sinoite (Si<sub>2</sub>N<sub>2</sub>O), Mn dopant on a Si site (MnSi), charge 0, spin 3/2, about C1 symmetry, nucleus: Mn with 1 O at 1.77 Å and 3 N at 1.81 to 1.84 Å, part of the defect and with the most spin by HSE06 (remark: transition-metal guests' couplings missed their lab check; the orbital term is left out, and may be large) => ⁵⁵Mn isotropic hyperfine coupling constant -99.7 MHz, dipolar part T of the ⁵⁵Mn hyperfine interaction (A∥ = a<sub>iso</sub> + 2T) -20.4 MHz